rev-vdW-DF2 predicts that WNbSe₄ (P6̄m2, #187) has a density of states within about 0.4 eV of the Fermi energy of 0.429 states/eV per atom. TASK gives TaNbPt (Fmmm, #69) a density of states within about 0.4 eV of the Fermi energy of 0.709 states/eV per atom. HSE06 predicts that Zr₂InGa (Cmmm, #65) has a density of states within about 0.4 eV of the Fermi energy of 0.503 states/eV per atom. r2SCAN gives Zr₃AlB (Pm3̄m, #221) a density of states within about 0.4 eV of the Fermi energy of 0.487 states/eV per atom. PBEsol+SOC gives LaZr₂Pd₂ (I4/mmm, #139) a density of states within about 0.4 eV of the Fermi energy of 0.879 states/eV per atom. SCAN predicts that BaLa₂O₂ (I4/mmm, #139) has a density of states within about 0.4 eV of the Fermi energy of 0.905 states/eV per atom. r2SCAN gives Nb₃V₃Ru₂ (C2/m, #12) (m/n superlattice, m = 2, n = 2) a density of states within about 0.4 eV of the Fermi energy of 0.672 states/eV per atom. PBEsol gives MgHfNbC (P2/m) (1 + 1 superlattice) a density of states within about 0.4 eV of the Fermi energy of 0.581 states/eV per atom.